| crystal | space group | case | functional | electron band mass [m0] |
|---|---|---|---|---|
| GaIn<sub>2</sub>P<sub>3</sub> | Imm2 | +1.5% [100] uniaxial strain, lateral dimensions fixed | PBE+SOC | 0.08 |
| K<sub>6</sub>O<sub>7</sub>Si<sub>2</sub> | P2<sub>1</sub>/c | +0.8% uniaxial deformation along [010] | LDA | 0.47 |